Calculated properties

compound & system & functional & ¹³C Fermi contact term a [MHz] & b(¹³C) (where A∥ = a + 2b) [MHz] & spin density integrated over the atom's Voronoi cell [electrons] \\
\hline
4H-CSi & copper-for-silicon substitution, 4H polytype, charge -2, spin 1/2, on the hexagonal site of Si, about Cs symmetry, nucleus: C with 4 Si at 1.88 to 1.91 Å, 4.75 Å from the atom with the most spin, mean of 2 alike & PBEsol on HSE06 geometries & 8.69 & 5.00 & 0.043 \\